Simulation summary

| compound | space group | functional | result | observed |
|---|---|---|---|---|
| N2 Pb3 S2 Zr2 | P-3m1 | PBEsol | ρ 7.52 g/cm³; DOS(E_F) 0.47 per eV per atom | - |
| H1 Na1 S1 | R3m | r2SCAN | ρ 1.84 g/cm³; decomposition energy (negative if stable) -87 meV atom⁻¹; cohesion energy 2.93 eV per atom | H1 Na1 S1 (R-3m): density 1.79 g/cm³ (given as specific gravity) |
| H1 Li1 Se1 | P41 | r2SCAN+rVV10 | ρ 2.70 g/cm³; decomposition energy (negative if stable) -14 meV atom⁻¹; cohesion energy 2.95 eV per atom | - |
| BaNbO2N | P4mm | r2SCAN | ρ 6.26 g/cm³; decomposition energy (negative if stable) 25 meV atom⁻¹; cohesion energy 6.31 eV per atom | - |
| Ba1 Br2 | Pbca | r2SCAN+rVV10 | ρ 4.42 g/cm³; decomposition energy (negative if stable) 50 meV atom⁻¹; cohesion energy 4.24 eV per atom | Ba1 Br2 (Pnma): cohesive energy 3.97 eV per atom; Ba1 Br2 (orthorhombic, Pnma): density 4.781 g/cm³ (298 K) |
| Cd1 O3 Zr1 | R3c | r2SCAN | ρ 6.43 g/cm³; decomposition energy (negative if stable) 36 meV atom⁻¹; cohesion energy 5.77 eV per atom | - |
| As2 Cu2 O8 Th5 | I4/mmm | r2SCAN | ρ 9.82 g/cm³; decomposition energy (negative if stable) 1 meV atom⁻¹; cohesion energy 7.09 eV per atom | - |
| B4 Fe1 Mg1 | Cmmm | r2SCAN | ρ 4.03 g/cm³; cohesion energy 5.40 eV per atom; DOS(E_F) 0.018 per eV per atom | - |